* HfNbCu2 (C2): r²SCAN calculated density 10.65 g/cm³, energy relative to the most stable decomposition products 55 meV per atom, cohesive energy 5.23 eV/atom, DOS at the Fermi level 0.75 per eV per atom